AlNi3 in Pm-3m, Br at an interstitial site, P_Br2 = 1 bar, solid solution only, compounds not considered | r2SCAN+rVV10 on rescaled r2SCAN geometries (remark: not checked against measurements; run without spin, though r2SCAN would give the crystal moments; the small cell strains the interstitial, raising its energy) | log10 of the solubility in Br atoms per host atom (100 °C) -82.6 | log10 of the solubility in Br atoms per host atom (400 °C) -48.0 | log10 of the solubility in Br atoms per host atom (800 °C) -32.0
IrSi in Pnma, Br at an interstitial site, Br kicks out one Si and occupies its site, HBr and H2 partial pressures of 1 bar each, neglecting compound formation | r²SCAN (remark: not checked against measurements; the lowest interstitial has a host atom off its site, which may take a high barrier to reach; the small cell strains the interstitial, raising its energy) | log10 of the solubility in Br atoms per host atom (100 °C) -91.1 | log10 of the solubility in Br atoms per host atom (400 °C) -52.6 | log10 of the solubility in Br atoms per host atom (800 °C) -34.6
Ta in Im-3m, one bromine atom captured by a single vacancy, equilibrated vacancies, P_HBr = P_H2 = 1 bar, provided no compound phase forms | r²SCAN (remark: not checked against measurements) | log10 of the solubility in Br atoms per host atom (100 °C) -38.4 | log10 of the solubility in Br atoms per host atom (400 °C) -22.8 | log10 of the solubility in Br atoms per host atom (800 °C) -15.4
Ti5Si3 in P63/mcm, Br at an interstitial site, in 1 bar HBr + 1 bar H2, provided no compound precipitates | r²SCAN (remark: not checked against measurements) | log10 of the solubility in Br atoms per host atom (100 °C) -10.9 | log10 of the solubility in Br atoms per host atom (400 °C) -8.9 | log10 of the solubility in Br atoms per host atom (800 °C) -7.8
Pd in Fm-3m, Br at an interstitial site, in 1 bar HBr + 1 bar H2, provided no compound precipitates | r2SCAN+rVV10 on rescaled r2SCAN geometries (remark: not checked against measurements; run without spin, though r2SCAN would give the crystal moments; the small cell strains the interstitial, raising its energy) | log10 of the solubility in Br atoms per host atom (100 °C) -65.8 | log10 of the solubility in Br atoms per host atom (400 °C) -38.9 | log10 of the solubility in Br atoms per host atom (800 °C) -26.4
TiSi in Pnma, Br at an interstitial site, Br_Si plus the kicked-out Si atom, p_Br2 = 1 bar, competing compounds not considered | PBEsol on rescaled r2SCAN geometries (remark: not checked against measurements; the lowest interstitial has a host atom off its site, which may take a high barrier to reach; in the undisturbed crystal it would dissolve less, bind to vacancies more strongly and perhaps move faster; the small cell strains the interstitial, raising its energy) | log10 of the solubility in Br atoms per host atom (100 °C) -86.1 | log10 of the solubility in Br atoms per host atom (400 °C) -49.8 | log10 of the solubility in Br atoms per host atom (800 °C) -33.0
Ni3Si in Pm-3m, Br at an interstitial site, Br_Si plus the kicked-out Si atom, p_Br2 = 1 bar, competing compounds not considered | r²SCAN (remark: not checked against measurements; the small cell strains the interstitial, raising its energy) | log10 of the solubility in Br atoms per host atom (100 °C) -108.9 | log10 of the solubility in Br atoms per host atom (400 °C) -62.0 | log10 of the solubility in Br atoms per host atom (800 °C) -40.2